Simulation summary

We ran RPBE on Ge dangling-bond defect of the Ge_2O≡Ge type near the interface of GeO2 on Ge(001) (0.9 Å into the Ge from interface 1, total charge 0, reaction: Ge-H + NH3 → Ge-NH2 + H2) (remark: one path at one site in one model; the bonds that change differ from those named; an end point may not be fully relaxed; may include a change elsewhere in the stack; the path dips below its start; not checked against measurements) and found that its reaction energy ΔE_r (E_FS − E_IS) is -0.49 eV.
When Cu(hfac)(cod)(ads) → Cu(cyclo[CH2CH2CHCHCH2CHCHCH])(hfac)(ads) + H(ads) on Al-terminated θ-CuAl2(001) bearing 1.6 CH3CH(CH2)CH3 per square nanometre (1.83 nm² cell, cod: 1,5-cyclooctadiene, hfac: hexafluoroacetylacetonate) is calculated with harmonic transition-state theory on r2SCAN+rVV10//rev-vdW-DF2 (remark: the same calculation in rev-vdW-DF2 missed its lab check on clean surfaces' barriers; the layer has a lower arrangement that the search missed; may be too fast, as any rise to the separated fragments isn't counted), the log10 of the reactive sticking coefficient at 300 °C, neglecting site blocking by the layer is 0.0.
We ran PBEsol ΔSCF on r2SCAN+rVV10 geometries on a Mo atom (bonded to 2 O and 2 Cl, and to Pd of the surface) of intact adsorbed MoO2Cl2 on Pd(111) (clean surface) (0.95 nm⁻² coverage) (remark: its lab check passed, but had no case like this; its calibration, in a metal, may not carry over; at best metastable, as a reacted form is lower; less sure for a transition metal in a compound) and found that its Mo 3d5/2 BE (vs. E_F, one-point calibration to experiment) is 229.65 eV.
When thermal ALD, NiCp(NO)/O2/CH3OH, Ni on Ni(111) (doses: 10 Pa for 2 s then 100 Pa for 10 s then 100 Pa for 10 s, with 5 s purges) is calculated with a mean-field microkinetic model on rev-vdW-DF2 (worse than guessing on published processes) (remark: this model missed its lab check; may miss an oxide, with no Hubbard U; the model has no sink for the precursor's carbon, so any that stays limits growth; saturation is unsure, as dense layers rebuild the surface; no growth of Ni, with solid C favoured; that may be false, as this functional puts deposition too far uphill), the net GPC (Ni, 200 °C) is 0.0087 atoms/nm².
We ran rev-vdW-DF2 on 1,3-C4F6 on bare copper(100) (adsorbed as the whole molecule, 0.99 per square nanometre) and found that its minimum C-Cu distance between adsorbate C and surface Cu is 1.99 angstrom.
We ran r2SCAN+rVV10 on the reaction MoO2Cl2 → MoO2Cl* + Cl* (dissociative adsorption) on bare Pt(111) (1.07 nm² cell) (remark: this method missed its lab check on barriers; a higher saddle may lie on the way; a lower path may exist; its electronic state is in doubt; the saddle covers only a later part of the step; the saddle covers only part of the step; the saddle may be that of another motion) and found that its reverse barrier is 0.03 eV.
We ran ωB97M-V/SMD//B3LYP-D4 on the aqueous cleavage of the Si-O bond of Si(OSiH3)2(OH)-OH (a cluster model of SiO2) by F⁻ with NH4⁺ (3 further explicit waters, etchant at 1 mol/L, its parts already together, associative path) (remark: this method missed its lab check) and found that its Gibbs free energy of activation ΔG‡ at 25 °C for the greatest climb from the reactants or any previously reached minimum is 61.0 kJ/mol and its log₁₀(k_TST/s⁻¹) per bond (25 °C, [preassociated etchant] = 1 M) is 2.1.
We ran r2SCAN with semicore states on an O atom (bonded to 3 In and 1 Zn at 1.94 to 2.29 Å) in amorphous In-Ga-Zn oxide (In:Ga:Zn = 5:1:3) (defect-free, quenched sample 6) (remark: such values missed their lab check; a learned potential made the glass) and found that its ¹⁷O quadrupolar coupling constant C_Q is 2.52 MHz.
When a defect pair of a Ge substitutional on Ga and a N vacancy defect in wurtzite GaN (space group P63mc) (total magnetic moment 0 μB for q = +2 and 1 μB for q = +1, metastable configuration at q = +1) is calculated with r2SCAN meta-GGA (remark: the pair isn't bound at some charges; such values missed their lab check), the 0 K emission peak width (FWHM) for capture of a VBM hole by the +1 charge state is 0.35 eV.
We ran rev-vdW-DF2 on TiN(111) with a full layer of F in place of the next N layer, with adsorbed NH2 (adsorbed as the whole molecule, 1.08 per square nanometre) (remark: not checked against measurements; an idealized termination; a bond of the surface opens) and found that its ΔE_ads (negative means binding) is -1.90 eV.
When S on O's site next to a vacancy of Si in alpha-quartz SiO2 (space group P3221) (charge +1, spin 1/2, about C1 symmetry, nucleus: O with 1 Si at 1.59 Å, 2.07 Å from the atom with the most spin) is calculated with HSE06 hybrid DFT (remark: this charge is never the stable one), the ¹⁷O HFC principal value A_ii (lowest in magnitude) is -60.0 MHz, the oxygen-17 hyperfine interaction tensor eigenvalue with the middle absolute value is -60.8 MHz, the ¹⁷O principal hyperfine coupling constant (largest in magnitude) is -205 MHz and the core-polarization contribution to the ¹⁷O isotropic hyperfine coupling constant is 39.8 MHz.
When the reaction AlCpI2* → AlCpI* + I* on Al/Co-terminated CoAl(110) is calculated with optB88-vdW//rev-vdW-DF2 (remark: the same calculation in rev-vdW-DF2 missed its lab check; close to its periodic image, so may depend on the cell's size), the E_a,app (from the gas-phase reactant) is -3.55 eV.
We ran r2SCAN+rVV10 on the removal of one surface atom as Ru(g) on Ru(10-10) surface carrying 2.2 adsorbed sulfur atoms per nm², with no termination before adsorption (0.92 nm^2 surface supercell) (remark: not checked against measurements; an upper bound; r2SCAN+rVV10's magnetism here may be an artefact) and found that its energy cost of removal at the easiest site found, with any ligands abstracted from the surface is 7.70 eV.
We ran G0W0@ωB97X-D3(BJ)//ωB97X-D3(BJ) on gaseous SnMe(NMe2)3 (name: tris(dimethylamido)(methyl)tin) (remark: not checked against measurements) and found that its vertical ionization energy from occupied level 14 (counted from the HOMO, degenerate levels as one) is 16.8 eV, its vertical ionization energy from occupied level 15 (counted from the HOMO, degenerate levels as one) is 19.7 eV, its vertical ionization energy from occupied level 16 (counted from the HOMO, degenerate levels as one) is 20.2 eV, its vertical ionization energy from occupied level 17 (counted from the HOMO, degenerate levels as one) is 22.5 eV and its vertical ionization energy from occupied level 18 (counted from the HOMO, degenerate levels as one) is 27.0 eV.
When BF3 on Si0.5Ge0.5(100) whose Si–Ge dimers carry OH on Si and H on Ge, alternating sides along the row (adsorbed as the whole molecule, 0.82 per square nanometre) is calculated with ωB97M-V//r2SCAN+rVV10 (remark: not checked against measurements; one random arrangement of the alloy), the ΔE_ads (negative means binding) is -0.90 eV.
We ran harmonic transition-state theory on optB88-vdW//rev-vdW-DF2 on *OCHCH2CO → *OCCH2CO + *H over Ir(100) (remark: the same calculation in rev-vdW-DF2 missed its lab check on barriers) and found that its log10 of the forward rate constant in s⁻¹ at 200 °C is 10.1, its log10 of the forward rate constant in s⁻¹ at 300 °C is 10.7, its log10 of the forward rate constant in s⁻¹ at 400 °C is 11.1 and its log10 of the reverse rate coefficient in s⁻¹ per surface site at 300 °C, for unit coverages of the reacting species is 5.2.